optB88-vdW//rev-vdW-DF2 gives the reaction SiH3N(CH3)2* → N(CH3)2* + SiH3* on Mo/Si-terminated tetragonal MoSi2(110) (remark: the same calculation in rev-vdW-DF2 missed its lab check) a barrier height from the adsorbed reactant to the transition state of 0.73 eV and an apparent activation energy relative to the gas-phase reactant of -0.98 eV.